Calculated properties

[ωB97M-V//ωB97X-D3(BJ)] addition reaction RuO4 + H2S → RuO3(OH)(SH) in the gas phase (remark: not checked against measurements; a species has a lower, rearranged form; a ground state's spin is unsure): reaction enthalpy at 298 K = 56.7 kJ/mol, Gibbs energy of reaction at 100 °C and 1 bar = 105.6 kJ/mol, Gibbs energy of reaction at 200 °C and 1 bar = 118.5 kJ/mol, Gibbs energy of reaction at 300 °C and 1 bar = 131.1 kJ/mol, Gibbs energy of reaction at 400 °C and 1 bar = 143.5 kJ/mol
[PW6B95-D3(BJ)//ωB97X-D3(BJ)] gas-phase ligand exchange between TiH3F and SiH4 to form TiH4 and SiH3F (remark: not checked against measurements): reaction enthalpy at 298 K = 122.7 kJ/mol
[ωB97M-V//ωB97X-D3(BJ)] bimolecular oxidative-addition reaction between RuH2(PF3)3(g) and SiH4(g) producing RuH3(SiH3)(PF3)3(g) (remark: this method missed its lab check on transition metals' reaction enthalpies; an atom bridges the metal and another atom in the product; the path may end in a higher isomer of the product): reaction enthalpy at 298 K = -110.3 kJ/mol, Gibbs energy of reaction at 100 °C and 1 bar = -54.1 kJ/mol, Gibbs energy of reaction at 200 °C and 1 bar = -38.6 kJ/mol, Gibbs energy of reaction at 300 °C and 1 bar = -23.3 kJ/mol, Gibbs energy of reaction at 400 °C and 1 bar = -8.0 kJ/mol
[r²SCAN-D4//ωB97X-D3(BJ)] gas-phase ligand exchange via proton transfer IrCl(CO)3 + (CH3)2NNH2 → Ir(CH3N(CH3)NH)(CO)3 + HCl (remark: the same calculation in ωB97M-V missed its lab check on transition metals' reaction enthalpies): reaction enthalpy at 298 K = 61.9 kJ/mol
[ωB97M-V//ωB97X-D3(BJ)] gas-phase abstraction Ru(cod)(CO)3 + NH2 → Ru(cyclo[CH2CH2CHCHCH2CHCHCH])(CO)3 + NH3, cod: 1,5-cyclooctadiene (remark: this method missed its lab check on transition metals' reaction enthalpies): reaction enthalpy at 298 K = -94.3 kJ/mol, Gibbs energy of reaction at 100 °C and 1 bar = -96.8 kJ/mol, Gibbs energy of reaction at 200 °C and 1 bar = -97.4 kJ/mol, Gibbs energy of reaction at 300 °C and 1 bar = -98.0 kJ/mol, Gibbs energy of reaction at 400 °C and 1 bar = -98.6 kJ/mol
[PBE0-D3(BJ)//ωB97X-D3(BJ)] gas-phase oxidative addition Rh(EtCp)(CO) + HF → RhH(EtCp)F(CO) (remark: the same calculation in ωB97M-V missed its lab check on transition metals' reaction enthalpies): reaction enthalpy at 298 K = -71.3 kJ/mol
[r²SCAN-D4//ωB97X-D3(BJ)] the gas-phase ligand exchange Nb((CH3)3CN)(N(CH3)2)3 + Al(CH3)2Cl → Nb((CH3)3CN)(N(CH3)2)2Cl + Al(N(CH3)2)(CH3)2 (remark: not checked against measurements): reaction enthalpy at 298 K = -26.9 kJ/mol
[PBE0-D3(BJ)//ωB97X-D3(BJ)] the gas-phase reaction MoH2Cp2 + SiCl(OSiH3)3 → MoHCp2Cl + SiH(OSiH3)3, second reactant: a molecular model of a chloride; surface modeled: silica (remark: not checked against measurements): reaction enthalpy at 298 K = 44.8 kJ/mol
[PBE0-D3(BJ)//ωB97X-D3(BJ)] gas-phase ligand exchange between RuH2(O)F2 and SiH4 to form RuH3(O)F and SiH3F (remark: not checked against measurements; a species has a lower, rearranged form): reaction enthalpy at 298 K = -150.2 kJ/mol
[ωB97M-V//ωB97X-D3(BJ)] gas-phase protolysis TaH3Cp2 + CH3CH2OH → TaH3(CH3CH2O)Cp + CpH (remark: this method missed its lab check on transition metals' reaction enthalpies): reaction enthalpy at 298 K = 72.4 kJ/mol, Gibbs energy of reaction at 100 °C and 1 bar = 55.7 kJ/mol, Gibbs energy of reaction at 200 °C and 1 bar = 51.9 kJ/mol, Gibbs energy of reaction at 300 °C and 1 bar = 48.3 kJ/mol, Gibbs energy of reaction at 400 °C and 1 bar = 44.7 kJ/mol
[CCSD(T)//ωB97X-D3(BJ)] gas-phase abstraction from TaBr5 by GeH3 to form TaBr4 and GeH3Br (remark: the same calculation in ωB97M-V missed its lab check on transition metals' reaction enthalpies; strong spin-orbit coupling is left out): reaction enthalpy at 298 K = -75.9 kJ/mol
[r²SCAN-D4//ωB97X-D3(BJ)] the gas-phase oxidative addition RhCl(CO)2 + PH3 → RhH(PH2)Cl(CO)2 (remark: the same calculation in ωB97M-V missed its lab check on transition metals' reaction enthalpies; a species has a lower, rearranged form; the bond is only partly broken in the product): reaction enthalpy at 298 K = -51.4 kJ/mol
[r²SCAN-D4//ωB97X-D3(BJ)] abstraction Hf(CH3O)4(g) + Br(g) → Hf(CH3O)3(HCHO)(g) + HBr(g) (remark: the same calculation in ωB97M-V missed its lab check on transition metals' reaction enthalpies): reaction enthalpy at 298 K = 7.9 kJ/mol
[PBE0-D3(BJ)//ωB97X-D3(BJ)] the gas-phase oxidative addition Ru(CO)3 + HF → RuHF(CO)3 (remark: the same calculation in ωB97M-V missed its lab check on transition metals' reaction enthalpies): reaction enthalpy at 298 K = -131.2 kJ/mol
[r²SCAN-D4//ωB97X-D3(BJ)] reaction of SiF4 with CH3C(O)OH to form SiF3OC(CH3)(O) and HF in the gas phase: reaction enthalpy at 298 K = 52.8 kJ/mol
[PW6B95-D3(BJ)//ωB97X-D3(BJ)] the gas-phase ligand exchange NiH(tmeda)Cl + BH3 → NiH2(tmeda) + BH2Cl, tmeda: tetramethylethylenediamine (remark: not checked against measurements; a ground state's spin is unsure): reaction enthalpy at 298 K = 47.6 kJ/mol
[ωB97M-V//ωB97X-D3(BJ)] reaction of SiHF3 with H2 to form SiH2F2 and HF in the gas phase: reaction enthalpy at 298 K = 148.3 kJ/mol, Gibbs energy of reaction at 100 °C and 1 bar = 138.2 kJ/mol, Gibbs energy of reaction at 200 °C and 1 bar = 135.7 kJ/mol, Gibbs energy of reaction at 300 °C and 1 bar = 133.5 kJ/mol, Gibbs energy of reaction at 400 °C and 1 bar = 131.4 kJ/mol
[ωB97M-V//ωB97X-D3(BJ)] the gas-phase protolysis Mo((CH3)3CN)2(N(CH3)2)2 + HCOOH → Mo((CH3)3CN)2(N(CH3)2)(HCOO) + HN(CH3)2 (remark: this method missed its lab check on transition metals' reaction enthalpies): reaction enthalpy at 298 K = -45.2 kJ/mol, Gibbs energy of reaction at 100 °C and 1 bar = -41.3 kJ/mol, Gibbs energy of reaction at 200 °C and 1 bar = -40.7 kJ/mol, Gibbs energy of reaction at 300 °C and 1 bar = -40.2 kJ/mol, Gibbs energy of reaction at 400 °C and 1 bar = -39.8 kJ/mol
[PW6B95-D3(BJ)//ωB97X-D3(BJ)] gas-phase oxidative addition NbHCp2 + Si2H6 → NbH(SiH3)2Cp2 (remark: the same calculation in ωB97M-V missed its lab check on transition metals' reaction enthalpies): reaction enthalpy at 298 K = -175.7 kJ/mol
[PBE0-D3(BJ)//ωB97X-D3(BJ)] gas-phase ligand exchange between Ti(C2H5)Cl3 and Zn(C2H5)2 to form Ti(C2H5)2Cl2 and Zn(C2H5)Cl (remark: not checked against measurements): reaction enthalpy at 298 K = 8.1 kJ/mol
[ωB97M-V//ωB97X-D3(BJ)] the gas-phase protolysis WCl6 + CH3CH2OH → W(CH3CH2O)Cl5 + HCl (remark: this method missed its lab check on transition metals' reaction enthalpies): reaction enthalpy at 298 K = -71.4 kJ/mol, Gibbs energy of reaction at 100 °C and 1 bar = -68.6 kJ/mol, Gibbs energy of reaction at 200 °C and 1 bar = -67.4 kJ/mol, Gibbs energy of reaction at 300 °C and 1 bar = -66.3 kJ/mol, Gibbs energy of reaction at 400 °C and 1 bar = -65.1 kJ/mol
[PBE0-D3(BJ)//ωB97X-D3(BJ)] bimolecular oxidative-addition reaction between IrCl(CO)2(g) and CH3OH(g) producing IrH(CH3O)Cl(CO)2(g) (remark: the same calculation in ωB97M-V missed its lab check on transition metals' reaction enthalpies): reaction enthalpy at 298 K = -31.6 kJ/mol
[CCSD(T)//ωB97X-D3(BJ)] addition reaction MoOCl4 + HBr → Mo(OH)BrCl4 in the gas phase (remark: not checked against measurements): reaction enthalpy at 298 K = 88.8 kJ/mol
[PW6B95-D3(BJ)//ωB97X-D3(BJ)] the gas-phase ligand exchange Ta(CH3)3Cl2 + GeH4 → TaH(CH3)2Cl2 + GeH3CH3 (remark: not checked against measurements): reaction enthalpy at 298 K = 10.0 kJ/mol